{"compound": "Pt₆GeSi₂", "space_group": "P31m", "method": "MACE-MPA-0 (machine-learned potential)", "lowest ω_opt(Γ) (< 0 if imaginary) [cm-1]": -55.05}
{"compound": "zirconium tungsten platinum silicide (Zr₂WPtSi₄)", "space_group": "Pm", "method": "PBE", "density of states within about 0.2 eV of the Fermi energy [states/eV per atom]": 0.398}
{"compound": "intermetallic NbW", "space_group": "Cmmm", "method": "PET-MAD-S 1.6 (machine-learned potential)", "lowest ω_opt(Γ) (< 0 if imaginary) [cm-1]": 145.3}
{"compound": "intermetallic Fe₂Co₃Ga", "space_group": "P4/mmm", "system": "biaxially strained by -1.5% in the (100) plane", "method": "PBEsol", "magnetization M [Bohr magnetons per atom]": 1.58}